Calculated properties

scalar-relativistic MP2 run on isolated neutral N–Fe diatomic system, lowest electronic state found, head-on collision, by centre-of-mass energy (remark: not checked against measurements) finished: minimum internuclear distance at a collision energy of 30 eV = 0.883 Å, minimum internuclear distance at a collision energy of 100 eV = 0.699 Å, minimum internuclear distance at a collision energy of 300 eV = 0.536 Å, minimum internuclear distance at a collision energy of 1000 eV = 0.356 Å, minimum internuclear distance at a collision energy of 3000 eV = 0.2211 Å